Simulation summary

At the MACE-MPA-0 (machine-learned potential) level, Ba2YInAg2S2Se4 (No. 12) (+0.75% strain applied along the [100] axis) shows an average volume per atom of 27 Å³/atom.
At the MACE-MPA-0 (machine-learned potential) level, YbH4P2 (No. 141) shows an average volume per atom of 15 Å³/atom.
At the HISS level, AuAg4Zn4 (No. 139) shows an average volume per atom of 16 Å³/atom.
At the rev-vdW-DF2 level, TaMo3S4Te4 (No. 6) shows an average volume per atom of 22 Å³/atom.
At the PBEsol level, Ta2TiSiC4 (P3m1) (-2% biaxial strain in the (10-10) plane) shows an average volume per atom of 12 Å³/atom.
According to PBEsol, Na2HgSiS3Se (Cm) has an average volume per atom of 23 Å³/atom.
According to r2SCAN, ZrFe5B2 (No. 71) has an average volume per atom of 11 Å³/atom.
According to LDA, CsTcI6 (No. 166) has an average volume per atom of 40 Å³/atom.
At the HSE06 level, MgHg3Se3Te (Amm2) shows an average volume per atom of 30 Å³/atom.
According to r2SCAN, CsMoSO6 (P312) has an average volume per atom of 16 Å³/atom.
According to vdW-DF2, Mo2Ta2S3Te5 (P3m1) has an average volume per atom of 27 Å³/atom.
According to PBEsol, Nb5MnRh4 (No. 123) has an average volume per atom of 15 Å³/atom.